{"compound": "SrMgSSe", "space_group": "R3m", "method": "r²SCAN", "calculated minimum direct band gap [eV]": 3.384}
{"compound": "beta′-MoO3", "space_group": "P21/c", "system": "-1% biaxial strain in the (001) plane", "experimental value": "unstrained MoO3 (Pnma): electronic permittivity 5.7, refractive index 2.3", "method": "GGA-PBEsol", "lowest optical-branch frequency at the BZ center (negative for an imaginary mode) [cm⁻¹]": 28.72, "relative permittivity ε_r (electronic contribution, averaged over directions)": 6.277, "n_avg (long-wavelength limit, mean over directions)": 2.505}
{"compound": "PbGe", "space_group": "C2/m", "system": "at 2 GPa", "method": "TM", "D(E) averaged from about 0.2 eV below to about 0.2 eV above E_F [states/eV per atom]": 0.134}
{"compound": "InBiTa2O8", "space_group": "P-1", "system": "+1.6% biaxial strain in the (001) plane", "method": "r²SCAN", "V/N [Å³ per atom]": 13.0}